Computed values

| Compound | System | Theory | Calculated minimum direct band gap [eV] |
|---|---|---|---|
| beta-tellurium trioxide | ε_biax = -4.5% in the (0001) plane, all other strains zero | r2SCAN | 2.204 |